gaseous PbH2, name: lead dihydride
functional: ωB97M-V without VV10//ωB97X-D3(BJ)
remark: not checked against measurements
isotropic static electronic polarizability: 7.44 Å3

gaseous Cu(acac), name: (acetylacetonato)copper
functional: ωB97M-V without VV10//ωB97X-D3(BJ)
remark: not checked against measurements
isotropic static electronic polarizability: 13.8 Å3

gaseous RuCl3(NH2), name: amidotrichlororuthenium
functional: ωB97M-V without VV10//ωB97X-D3(BJ)
remark: not checked against measurements
isotropic static electronic polarizability: 14.3 Å3

gaseous Fe(CO)2(NO), name: dicarbonyl(nitrosyl)iron
functional: ωB97M-V without VV10//ωB97X-D3(BJ)
remark: not checked against measurements; spin-contaminated
isotropic static electronic polarizability: 12.5 Å3

gaseous TiF2(NMe2)2, name: bis(dimethylamido)difluorotitanium
functional: ωB97M-V without VV10//ωB97X-D3(BJ)
remark: not checked against measurements
isotropic static electronic polarizability: 16.0 Å3

gaseous C(OH)2, name: dihydroxocarbon
functional: ωB97M-V without VV10//ωB97X-D3(BJ)
remark: not checked against measurements
isotropic static electronic polarizability: 3.77 Å3

gaseous AsHMe2, name: dimethylarsine
functional: ωB97M-V without VV10//ωB97X-D3(BJ)
remark: not checked against measurements
isotropic static electronic polarizability: 9.01 Å3

gaseous GeH3(NiPr2), name: (diisopropylamino)germane
functional: ωB97M-V without VV10//ωB97X-D3(BJ)
remark: not checked against measurements
isotropic static electronic polarizability: 17.0 Å3